Formula; Symmetry; Theory; Elastic modulus C44 [GPa]; Isotropic Poisson ratio (VRH); vL (polycrystal) [km/s]; Speed of sound (shear waves, polycrystal) [km/s]; Debye temperature (elastic) [K]
NbSiC2; R3m; PET-OMAD-S (machine-learned potential); 45.92; 0.328; 7.767; 3.933; 570.6